DFT results

- MgAl (R-3m, #166), under uniaxial strain of +1.5% in the [1-100] direction, other dimensions fixed: GGA-PBEsol mean density of states in a window of roughly ±0.2 eV centred on EF 0.413 states/eV per atom, mean Fermi speed 11.79 10⁵ m/s, E_strained − E_unstrained 1.221 meV atom⁻¹, σ (uniaxial, tension positive) 1.412 GPa
- Mn2OSe (R-3m, #166): r2SCAN meta-GGA mean density of states in a window of roughly ±0.2 eV centred on EF 0.457 states/eV per atom, mean Fermi speed 3.780 10⁵ m/s, spin polarization near the Fermi level 0.91 %, largest atomic spin magnetic moment 4.281 μB